Simulation summary

crystal & system & method & remark & result \\
\hline
oxygen impurity at the CSL Σ3 (112)[1-10] symmetric tilt boundary in face-centred cubic iridium & 0.72 nm² per solute atom & PBEsol & only its sign in r2SCAN was checked against measurements & change in ideal work of separation per segregant atom, Rice-Wang thermodynamic model, segregant remaining at its as-fractured site (negative if embrittling) -3.05 eV \\
gaseous SiF(OEt) & name: ethoxofluorosilicon & r2SCAN-D4//ωB97X-D3(BJ) & not checked against measurements; the ion is at best metastable & AEA 0.18 eV; anion vertical detachment energy 0.55 eV \\
organosilicate glass (SiCOH) with CH3/Si = 2/3 (Si27C18O45H54 model) & reaction Si-O + H2S → Si-SH + H-O of one molecule with one Si-O bond, attack on Si bonded to 3 O and 1 C, cleaving one typical 1.63 Å bond to O that bridges 2 Si at 148° & r2SCAN+rVV10 & the glass is a bond-switching model; rough, as the saddle's unstable mode wasn't resolved & ΔE_ZPE at the TS (vs. free gas + empty glass) 0.07 eV \\
Au_Mo defect in a free-standing 2H-MoSe2 monolayer & - & HSE06 & - & favoured charge state q for EF in the middle of the gap 0.00 e; upper end of the range of stable charges 1 e; lower limit of the stable charge-state range -1 e \\